Simulation summary

* MnS6F2 (C2/m), freestanding sheet, thickness 1 layer: rVV10 (remark: not the ground state) electron affinity 4.41 eV
* SrZnOTe (P63mc), (11-20) surface, 4.2 Å film: DFT-PBEsol electron affinity 2.23 eV